Compound; Case; Method; Remark; Core-level S 2p binding-energy shift (relative to S on C's site at charge +2) [eV]
4H-silicon carbide; F–S defect pair (F_{i}–S_{C}), 4H polytype, charge -1, on the C site with 4 Si at 1.88 to 1.90 Å, atom: S with 4 Si at 2.20 to 2.30 Å and 1 F at 2.32 Å, part of the defect; HSE06 ΔSCF on r2SCAN geometries; such values missed their lab check, which had only other elements; -1.98